Simulation summary

Ni5V (C2/m), +1% [001] uniaxial strain by r2SCAN+rVV10 → density of states within about 0.2 eV of the Fermi energy 0.984 states/eV per atom, strain energy 0.824 meV atom⁻¹, uniaxial stress (tension positive) 2.461 GPa
IrPtSi (P4/nmm) by r2SCAN+rVV10 → density of states within about 0.2 eV of the Fermi energy 0.446 states/eV per atom
CuYSn (P63mc) by AM05 → density of states within about 0.2 eV of the Fermi energy 0.171 states/eV per atom
CdIr5 (P4/mmm) by r²SCAN → density of states within about 0.2 eV of the Fermi energy 0.893 states/eV per atom